Cu substituting for Ru at the Σ5 (210)[001] symmetric tilt grain boundary in RuAl with the CsCl structure, most stable site, one solute atom per 1.19 nm² by r²SCAN -> closest Cu-Al separation at the solute atom 2.35 Å, closest Cu-Ru separation at the solute atom 2.56 Å, Bader partial charge of the Cu impurity atom -0.20 e, Voronoi cell volume of the Cu solute 14.9 Å3